Calculated properties

DFT (PBE) predicts that Ga1 In1 P1 Sb1 (space group P2221, No. 17) has a computed electronic band gap of 0.00 eV.